PBEsol predicts that UIr2Ge2 in I4/mmm (remark: not the ground state) has a V/N of 17.1 Å3/atom.